{"formula": "4H-SiC", "sg": "P63mc", "case": "Si on C's site next to Ti on Si's site, in its lowest form at each charge", "xc": "r²SCAN", "remark": "not checked against measurements", "minimum eigenvalue of the elastic dipole tensor P(q = -1), electron chemical potential at the VBM (positive for a defect that expands the host) [eV]": 20.4, "middle principal elastic dipole moment at charge -1, Fermi level at VBM (sign convention: positive expands the crystal) [eV]": 31.5, "P1 in the -1 charge state for EF = Ev (elastic dipole principal values ordered P1 ≥ P2 ≥ P3, positive for dilatation of the crystal) [eV]": 33.5}
{"formula": "monoclinic hafnium oxide", "sg": "P21/c", "case": "nearest-neighbor H_{i}–Ta_{Hf} pair, lowest-energy configuration for each charge state", "xc": "r²SCAN", "remark": "the supercell may bias an open shell's anisotropy; not checked against measurements", "minimum eigenvalue of the elastic dipole tensor P(q = -1), electron chemical potential at the VBM (positive for a defect that expands the host) [eV]": -3.5, "middle principal elastic dipole moment at charge -1, Fermi level at VBM (sign convention: positive expands the crystal) [eV]": 2.1, "P1 in the -1 charge state for EF = Ev (elastic dipole principal values ordered P1 ≥ P2 ≥ P3, positive for dilatation of the crystal) [eV]": 6.3}
{"formula": "theta-alumina", "case": "nearest-neighbor Mg_{Al}–F_{O} pair, lowest-energy configuration for each charge state", "xc": "r²SCAN", "remark": "not checked against measurements", "minimum eigenvalue of the elastic dipole tensor P(q = -2), electron chemical potential at the VBM (positive for a defect that expands the host) [eV]": 8.0, "middle principal elastic dipole moment at charge -2, Fermi level at VBM (sign convention: positive expands the crystal) [eV]": 13.7, "P1 in the -2 charge state for EF = Ev (elastic dipole principal values ordered P1 ≥ P2 ≥ P3, positive for dilatation of the crystal) [eV]": 19.1}
{"formula": "wurtzite gallium nitride", "case": "nearest-neighbor F_{i}–S_{N} pair, lowest-energy configuration for each charge state", "xc": "DD-r2SCAN", "remark": "not checked against measurements", "lowest principal elastic dipole moment at charge 0 (positive sign: defect expands the lattice) [eV]": 23.9, "intermediate principal elastic dipole component, charge 0 (sign convention: positive = expansive) [eV]": 25.2, "maximum eigenvalue of the elastic dipole tensor Pij for q = 0 (positive = expansive) [eV]": 27.2}
{"formula": "α-quartz silica", "sg": "P3221", "case": "nearest-neighbor C_{Si}–C_{O} pair, lowest-energy configuration for each charge state", "xc": "HSE06", "remark": "the supercell may bias an open shell's anisotropy; not checked against measurements", "minimum eigenvalue of the elastic dipole tensor P(q = +1), electron chemical potential at the VBM (positive for a defect that expands the host) [eV]": -18.9, "middle principal elastic dipole moment at charge +1, Fermi level at VBM (sign convention: positive expands the crystal) [eV]": -3.0, "P1 in the +1 charge state for EF = Ev (elastic dipole principal values ordered P1 ≥ P2 ≥ P3, positive for dilatation of the crystal) [eV]": 5.0}